Calculated properties

Q: What does HSE06 on r2SCAN geometries give for In on Si's site at the C core of the basal 30° Shockley partial in SiC (space group P63mc) (4H polytype, Burgers vector 1/3⟨1-100⟩, line along ⟨11-20⟩, glide plane (0001), core structure: glide set, with its core atoms paired along the line, one defect per 12.3 Å of line) (remark: the same calculation in r2SCAN missed its lab check in Si)?
A: The defect–dislocation binding energy for q = -1, positive for attraction is 0.92 eV and the defect–dislocation binding energy for q = 0, positive for attraction is 1.57 eV.

Task: estimate the DFT-HSE06 result for a Ge dangling bond (backed by three Ge) near the interface of nitrided GeO2 on Ge(001) (0.9 Å into the Ge from interface 1, total charge 0, reaction: Ge• + H2 → Ge-H + H) (remark: one path at one site in one model; the released atom ends up bonded, not free; not checked against measurements).
Answer: energy barrier from the initial state to the transition state 0.96 eV

Task: estimate the harmonic transition-state theory on optB88-vdW//rev-vdW-DF2 result for the reaction HCN* → CH* + N* on Si-terminated C49-TiSi2(021) (axes a < c < b) (remark: the same calculation in rev-vdW-DF2 missed its lab check on barriers).
Answer: decadic logarithm of the forward rate coefficient in s⁻¹ at 200 °C 5.0, decadic logarithm of the forward rate coefficient in s⁻¹ at 300 °C 6.4, decadic logarithm of the forward rate coefficient in s⁻¹ at 400 °C 7.4, common logarithm of the rate constant of the back reaction in s⁻¹ per site, at 300 °C and unit coverages -4.2 and common logarithm of the reaction probability per molecule striking the surface from the gas at 300 °C 0.0

Q: What does DD-PBE0 on HSE06 geometries give for the N(O) defect in sapphire (Al2O3) (charge 0, spin 1/2, about C2 symmetry, nucleus: O with 4 Al at 1.85 to 1.98 Å, 2.73 Å from the atom with the most spin, mean of 2 alike)?
A: The ¹⁷O hyperfine coupling (Axx + Ayy + Azz)/3 is -2.22 MHz, the b(¹⁷O) in A∥ = a + 2b is -2.16 MHz, the ¹⁷O quadrupolar coupling constant CQ is 2.50 MHz and the N↑ − N↓ in the atom's Voronoi cell is 0.010 electrons.

Task: estimate the HSE06 on r2SCAN geometries result for a Zn atom (neighbours O at 1.89, 1.95, 1.97 and 1.99 Å; nearest metal In at 2.88 Å; 6.0 Å from the defect) at an O vacancy holding one H (charge 0; as H on metal; the missing O was bonded to 1 Ga and 3 Zn; nearest metals Zn at 1.5 Å, Ga at 2.1 Å, Zn at 2.6 Å, Zn at 3.1 Å and Ga at 3.2 Å) in amorphous In-Ga-Zn-O (In:Ga:Zn = 1:3:6) (remark: not checked against measurements; a learned potential made the glass; the isotropic part lacks core polarization; this form is never the stable one in HSE06).
Answer: ⁶⁷Zn isotropic hyperfine parameter A_iso 8.9 MHz, smallest-magnitude principal value of the ⁶⁷Zn hyperfine tensor 8.1 MHz, principal ⁶⁷Zn hyperfine coupling constant of intermediate magnitude 8.3 MHz and ⁶⁷Zn hyperfine coupling Azz (largest-magnitude principal value) 10.2 MHz

Q: What does detailed balance with unit sticking on rev-vdW-DF2 give for AlH2F on Al/Co-terminated CoAl(110) (remark: this method missed its lab check on binding energies)?
A: The desorption rate constant at 200 °C, log10(k/s⁻¹) is -20.0, the desorption rate constant at 300 °C, log10(k/s⁻¹) is -13.8 and the desorption rate constant at 400 °C, log10(k/s⁻¹) is -9.4.

Q: What does r2SCAN-D4/SMD//B3LYP-D4 give for the aqueous reaction with reactants SiHF(SiH3)2 and H2O and products SiF(OH)(SiH3)2 and H2 (undissociated molecules at 1 mol/L in pure water, no explicit solvent) (remark: checked against only a few measurements)?
A: The ΔG at 25 °C is -79.7 kJ/mol.

Q: What does rev-vdW-DF2//r2SCAN+rVV10 give for the reaction [C6H5S]* + Ru(EtCp)2 → EtCp* + [C6H5S]Ru(EtCp) (Ru(EtCp)2 = bis(ethylcyclopentadienyl)ruthenium) at a full inhibitor layer of benzenethiol (bound by PhSH → C6H5S* + ½ H2; 5.4 per nm²) on clean (111) surface of copper (1.48 nm² cell) (remark: not checked against measurements; a surface atom is drawn up, over an unknown barrier; an inhibitor lifts off the surface, over an unknown barrier; an unconfirmed saddle)?
A: The ETS − E(separated reactants) is 2.21 eV and the activation barrier from the adsorbed state is 2.78 eV.

Task: estimate the HSE06-D3(BJ)//r2SCAN+rVV10 result for the reaction Hthd → thd* + H* (by O-H scission, opening one of the surface's Si-O bonds; Hthd = 2,2,6,6-tetramethyl-3,5-heptanedione (enol)) on methylated a-SiO2 (SiOCH model) with 2.8 Si-CH3 and 1.4 OH per nm² (1.45 nm² cell) (remark: not checked against measurements; one patch of a glass that a learned potential made; the slab may have a lower form).
Answer: final-state energy with products adsorbed, relative to reactants at infinite separation -0.09 eV

Q: What does HSE06 on r2SCAN geometries give for a Zn atom (bonded to 4 O; 3.73 Å from the defect) at an O vacancy holding one H (charge -1; as H on metal; the missing O was bonded to 2 In and 1 Zn; nearest metals Ga at 1.1 Å, Zn at 1.8 Å, Zn at 2.0 Å, In at 3.3 Å and Zn at 3.4 Å) in amorphous In-Ga-Zn-O (In:Ga:Zn = 3:1:1) (remark: such values missed their lab check; a learned potential made the glass; it may ionize in a larger cell; metals trap two of the electrons, and in HSE06 such forms are almost never as stable as charge +1)?
A: The ⁶⁷Zn quadrupolar coupling constant C_Q is -18.2 MHz.

Q: What does TASK give for an O vacancy with added N near the interface of amorphous HfO2 on amorphous In2O3 (1.0 Å into the amorphous HfO2 from interface 1) (remark: one site in one model; shallow levels aren't counted; includes a wider rearrangement of the stack)?
A: The stable charge state at the VBM of amorphous In2O3 is 4 e and the charge state of lowest formation energy at the conduction band minimum of amorphous In2O3 is -1 e.

Q: What does DFT-r2SCAN give for a Zn atom (bonded to 5 O; 3.16 Å from the defect) at interstitial H (charge -1; as H on metal; nearest metals Ga at 1.6 Å, Zn at 1.8 Å, Zn at 2.9 Å, Zn at 3.2 Å and Zn at 3.3 Å) in amorphous-phase InGaZnO4 (remark: not checked against measurements; a learned potential made the glass; the structure isn't a minimum in HSE06; usually not the lowest form at this charge; without the cell's charged background, about 0.2 eV higher per unit of positive charge; with the core hole its sign may differ)?
A: The initial-state Zn 1s core-level shift (CLS) from the mean Zn binding energy in the defect-free film is -0.10 eV and the initial-state ΔBE(Zn 1s) vs. the same atom without the defect is -0.14 eV.

Task: estimate the PBE0-D3(BJ) result for the gas-phase reaction Ge(OiPr)4 + H2S → Ge(OiPr)3(SH) + iPrOH (remark: not checked against measurements; the barrier from the reactants' complex may be much higher).
Answer: one-step barrier height in enthalpy at 298 K with respect to the free reactants 55.0 kJ/mol and activation entropy at 298 K and 1 bar for a single step, relative to separated reactants -161 J/(mol K)

Task: estimate the r2SCAN+rVV10 result for a 3-layer stack of α-In2Se3 (fourfold side down) in AbBcA BcCaB CaAbC stacking (sites lettered from the bottom, anions in capitals) (remark: not checked against measurements; rough, as the gap is nearly or fully closed; a negative gap means that bands overlap).
Answer: theoretical E_gap -0.07 eV

Task: estimate the ωB97X-D3(BJ) result for the gas-phase ligand-exchange reaction MoI4 + AlH(CH3)2 → MoHI3 + Al(CH3)2I.
Answer: reaction entropy ΔSr (298 K, 1 bar) 24.4 J/(mol K) and ZPE contribution to the enthalpy of reaction 2.1 kJ/mol

Q: What does HSE06 on r2SCAN+rVV10 geometries give for substitutionally doped 2H-MoS2 (P63/mmc, Br on S, site fraction 6.25%, N_Br = 2.3×10²¹ cm⁻³) (bulk layered crystal, periodic array of neutral dopants, at the undoped r2SCAN+rVV10 lattice, no spin-orbit coupling) (remark: not checked against measurements; the conduction band edge is ill-defined)?
A: The energy shift upon doping of the lowest majority-spin level of the split conduction band minimum is -0.942 eV, the spectral weight of the lowest sublevel of the split conduction band edge (majority spin) is 15 %, the change in energy on doping of the second-lowest component of the split majority-spin conduction band edge is -0.240 eV, the spectral weight of the second-lowest level into which the conduction band edge splits (majority spin) is 33 %, the shift on doping of the third-lowest level into which the conduction band edge splits (majority spin) is -0.190 eV and the spectral weight of the third-lowest level into which the conduction band edge splits (majority spin) is 21 %.